1. Co (P6_3/mmc), suspended (0001)-oriented film, 0.79 nm in thickness,, 4 atomic layers, with 9.6 N atoms/nm² adsorbed in an ordered layer on the top face, 300 K, current along [11-20]: r2SCAN on rescaled PBEsol geometries (remark: not checked against measurements; a lower magnetic state may have been missed) Sharvin conductance per unit width 8.27 G₀/nm, area-normalized ballistic conductance 0.801 ×10¹⁵ S/m², per-area ballistic conductance ratio (G/A)/(G/A)_bulk 0.755, conductivity normalised by its bulk value at the same constant τ 0.435, percentage of ballistic conductance carried by majority-spin electrons 43 %, fraction of the adsorbate-free film's ballistic conductance along the same lattice direction 0.771
2. Mo3Si (Pm-3n), suspended (100)-oriented film, 1.41 nm in thickness,, 11 atomic layers, both faces Mo/Si-terminated, 300 K, current along the more conductive in-plane <100> axis: RPBE on rescaled r2SCAN geometries (remark: not checked against measurements) ballistic Landauer conductance per unit width at μ − EF = -0.2 eV 11.0 G₀/nm, ballistic Landauer conductance per unit width at μ − EF = -0.1 eV 12.5 G₀/nm, ballistic Landauer conductance per unit width at μ − EF = +0.1 eV 13.0 G₀/nm, ballistic Landauer conductance per unit width at μ − EF = +0.2 eV 12.9 G₀/nm
3. PtAl (P2_13), suspended (110)-oriented film, 3.1 nm in thickness,, 54 atomic layers, both faces Al-terminated and cut 0.65 Å above the next Al/Pt layer, 300 K, current along [001]: PBEsol on rescaled r2SCAN geometries (remark: not checked against measurements) ballistic Landauer conductance per unit width at μ − EF = -0.2 eV 11.5 G₀/nm, ballistic Landauer conductance per unit width at μ − EF = -0.1 eV 9.69 G₀/nm, ballistic Landauer conductance per unit width at μ − EF = +0.1 eV 9.47 G₀/nm, ballistic Landauer conductance per unit width at μ − EF = +0.2 eV 8.78 G₀/nm
4. Al2Sc (Fd-3m), suspended (111)-oriented film, 2.84 nm in thickness,, 25 atomic layers, both faces Al-terminated and cut 1.64 Å above the next Sc layer, 300 K, current along [10-1]: r2SCAN (remark: not checked against measurements) ballistic Landauer conductance per unit width at μ − EF = -0.2 eV 17.9 G₀/nm, ballistic Landauer conductance per unit width at μ − EF = -0.1 eV 18.1 G₀/nm, ballistic Landauer conductance per unit width at μ − EF = +0.1 eV 13.6 G₀/nm, ballistic Landauer conductance per unit width at μ − EF = +0.2 eV 12.3 G₀/nm
5. TiSi2 (Fddd), suspended (010)-oriented film, 0.62 nm in thickness,, with a the shortest axis and c the longest, 9 atomic layers, both faces Si-terminated and cut 0.72 Å above the next Ti layer, with 4.9 F atoms/nm² adsorbed in an ordered layer on the top face, 300 K, current along [100]: PBEsol on rescaled r2SCAN geometries (remark: not checked against measurements) ballistic Landauer conductance per unit width at μ − EF = -0.2 eV 2.92 G₀/nm, ballistic Landauer conductance per unit width at μ − EF = -0.1 eV 2.43 G₀/nm, ballistic Landauer conductance per unit width at μ − EF = +0.1 eV 2.89 G₀/nm, ballistic Landauer conductance per unit width at μ − EF = +0.2 eV 3.66 G₀/nm
6. ZrN (Fm-3m), suspended (110)-oriented film, 1.78 nm in thickness,, 11 atomic layers, 300 K, current along [1-10]: RPBE on rescaled r2SCAN geometries (remark: not checked against measurements) ballistic Landauer conductance per unit width at μ − EF = -0.2 eV 17.8 G₀/nm, ballistic Landauer conductance per unit width at μ − EF = -0.1 eV 17.9 G₀/nm, ballistic Landauer conductance per unit width at μ − EF = +0.1 eV 19.8 G₀/nm, ballistic Landauer conductance per unit width at μ − EF = +0.2 eV 19.1 G₀/nm
7. PtAl2 (Fm-3m), suspended (100)-oriented film, 3.15 nm in thickness,, 21 atomic layers, both faces Al-terminated, 300 K, current along [011]: PBEsol + non-self-consistent spin-orbit coupling on rescaled r2SCAN geometries (remark: not checked against measurements) ballistic Landauer conductance per unit width at μ − EF = -0.2 eV 30.5 G₀/nm, ballistic Landauer conductance per unit width at μ − EF = -0.1 eV 28.8 G₀/nm, ballistic Landauer conductance per unit width at μ − EF = +0.1 eV 27.9 G₀/nm, ballistic Landauer conductance per unit width at μ − EF = +0.2 eV 28.4 G₀/nm
8. MoSi2 (I4/mmm), suspended (001)-oriented film, 1.17 nm in thickness,, 9 atomic layers, both faces Si-terminated and cut 1.29 Å above the next Mo layer, with 9.7 N atoms/nm² adsorbed in an ordered layer on the top face, 300 K, current along [010]: RPBE on rescaled r2SCAN geometries (remark: not checked against measurements) Sharvin conductance per unit width 5.05 G₀/nm, area-normalized ballistic conductance 0.331 ×10¹⁵ S/m², per-area ballistic conductance ratio (G/A)/(G/A)_bulk 2.96, conductivity normalised by its bulk value at the same constant τ 1.83, fraction of the adsorbate-free film's ballistic conductance along the same lattice direction 1.39
9. ScAl (Pm-3m), free-standing 0.84 nm thick (100) film, 5 atomic layers, both faces Al-terminated, 300 K, current along [010]: PBEsol on rescaled r2SCAN geometries (remark: not checked against measurements) Sharvin conductance per unit width 4.86 G₀/nm, area-normalized ballistic conductance 0.450 ×10¹⁵ S/m², per-area ballistic conductance ratio (G/A)/(G/A)_bulk 1.21, conductivity normalised by its bulk value at the same constant τ 1.29
10. TaSi2 (P6_222), suspended (0001)-oriented film, 2.4 nm in thickness,, 11 atomic layers, 300 K, current along [11-20]: PBEsol + non-self-consistent spin-orbit coupling on rescaled r2SCAN geometries (remark: not checked against measurements) ballistic Landauer conductance per unit width at μ − EF = -0.2 eV 11.8 G₀/nm, ballistic Landauer conductance per unit width at μ − EF = -0.1 eV 12.6 G₀/nm, ballistic Landauer conductance per unit width at μ − EF = +0.1 eV 12.1 G₀/nm, ballistic Landauer conductance per unit width at μ − EF = +0.2 eV 11.3 G₀/nm
11. Ta2Si (I4/mcm), suspended (110)-oriented film, 1.16 nm in thickness,, 11 atomic layers, both faces Ta-terminated and cut 0.75 Å above the next Si layer, 300 K, current along [001]: PBEsol on rescaled r2SCAN geometries (remark: not checked against measurements) Sharvin conductance per unit width 10.3 G₀/nm, area-normalized ballistic conductance 0.692 ×10¹⁵ S/m², per-area ballistic conductance ratio (G/A)/(G/A)_bulk 1.38, conductivity normalised by its bulk value at the same constant τ 1.17
12. Ir (Fm-3m), suspended (110)-oriented film, 3.95 nm in thickness,, 29 atomic layers, 300 K, current along [001]: r2SCAN (remark: not checked against measurements; a lower magnetic state may have been missed) Sharvin conductance per unit width 67.1 G₀/nm, area-normalized ballistic conductance 1.32 ×10¹⁵ S/m², per-area ballistic conductance ratio (G/A)/(G/A)_bulk 0.651, conductivity normalised by its bulk value at the same constant τ 0.429
13. TaP (I41md), free-standing 1.14 nm thick (001) film, 8 atomic layers, unlike faces with the top one Ta-terminated, with 9 H atoms/nm² adsorbed in an ordered layer on the top face, 300 K, current along the less conductive in-plane <100> axis: r2SCAN (remark: not checked against measurements) ballistic Landauer conductance per unit width at μ − EF = -0.2 eV 4.71 G₀/nm, ballistic Landauer conductance per unit width at μ − EF = -0.1 eV 4.66 G₀/nm, ballistic Landauer conductance per unit width at μ − EF = +0.1 eV 3.66 G₀/nm, ballistic Landauer conductance per unit width at μ − EF = +0.2 eV 2.65 G₀/nm
14. Os2Al3 (I4/mmm), suspended (110)-oriented film, 2.2 nm in thickness,, 10 atomic layers, 300 K, current along [1-1-1]: r2SCAN (remark: not checked against measurements) Sharvin conductance per unit width 8.67 G₀/nm, area-normalized ballistic conductance 0.306 ×10¹⁵ S/m², per-area ballistic conductance ratio (G/A)/(G/A)_bulk 1.02, conductivity normalised by its bulk value at the same constant τ 0.671
15. Al3Hf (I4/mmm), suspended (101)-oriented film, 0.81 nm in thickness,, D022 structure, 9 atomic layers, both faces Al-terminated and cut 0.90 Å above the next Al layer, 300 K, current along [010]: RPBE on rescaled r2SCAN geometries (remark: not checked against measurements; partly reconstructed from the ideal cut) ballistic Landauer conductance per unit width at μ − EF = -0.2 eV 4.98 G₀/nm, ballistic Landauer conductance per unit width at μ − EF = -0.1 eV 3.76 G₀/nm, ballistic Landauer conductance per unit width at μ − EF = +0.1 eV 3.52 G₀/nm, ballistic Landauer conductance per unit width at μ − EF = +0.2 eV 4.58 G₀/nm
16. W2N (I4_1/amd), suspended (100)-oriented film, 0.43 nm in thickness,, 2 atomic layers, 300 K, current along [010]: r2SCAN (remark: not checked against measurements) Sharvin conductance per unit width 6.21 G₀/nm, area-normalized ballistic conductance 1.12 ×10¹⁵ S/m², per-area ballistic conductance ratio (G/A)/(G/A)_bulk 1.27, conductivity normalised by its bulk value at the same constant τ 1.22
17. ZrSi2 (Cmcm), suspended (010)-oriented film, 4.71 nm in thickness,, 31 atomic layers, both faces Si-terminated and cut 2.14 Å above the next Zr layer, 300 K, current along [001]: PBEsol + non-self-consistent spin-orbit coupling on rescaled r2SCAN geometries (remark: not checked against measurements) ballistic Landauer conductance per unit width at μ − EF = -0.2 eV 22.0 G₀/nm, ballistic Landauer conductance per unit width at μ − EF = -0.1 eV 22.9 G₀/nm, ballistic Landauer conductance per unit width at μ − EF = +0.1 eV 22.5 G₀/nm, ballistic Landauer conductance per unit width at μ − EF = +0.2 eV 24.3 G₀/nm
18. Al3Ti (I4/mmm), suspended (112)-oriented film, 0.91 nm in thickness,, D022 structure, 4 atomic layers, 300 K, current along [11-1]: RPBE on rescaled r2SCAN geometries (remark: not checked against measurements; functionals differ widely on its moments) ballistic Landauer conductance per unit width at μ − EF = -0.2 eV 5.46 G₀/nm, ballistic Landauer conductance per unit width at μ − EF = -0.1 eV 5.90 G₀/nm, ballistic Landauer conductance per unit width at μ − EF = +0.1 eV 4.75 G₀/nm, ballistic Landauer conductance per unit width at μ − EF = +0.2 eV 4.25 G₀/nm
19. WSi2 (I4/mmm), suspended (110)-oriented film, 1.14 nm in thickness,, 5 atomic layers, with 5.6 Cl atoms/nm² adsorbed in an ordered layer on the top face, 300 K, current along [1-10]: r2SCAN (remark: not checked against measurements) Sharvin conductance per unit width 6.06 G₀/nm, area-normalized ballistic conductance 0.413 ×10¹⁵ S/m², per-area ballistic conductance ratio (G/A)/(G/A)_bulk 3.15, conductivity normalised by its bulk value at the same constant τ 1.63, fraction of the adsorbate-free film's ballistic conductance along the same lattice direction 0.986
20. OsAl (Pm-3m), suspended (111)-oriented film, 3.03 nm in thickness,, 35 atomic layers, both faces Al-terminated, 300 K, current along [10-1]: PBEsol on rescaled r2SCAN geometries (remark: not checked against measurements) ballistic Landauer conductance per unit width at μ − EF = -0.2 eV 36.7 G₀/nm, ballistic Landauer conductance per unit width at μ − EF = -0.1 eV 36.8 G₀/nm, ballistic Landauer conductance per unit width at μ − EF = +0.1 eV 31.2 G₀/nm, ballistic Landauer conductance per unit width at μ − EF = +0.2 eV 30.3 G₀/nm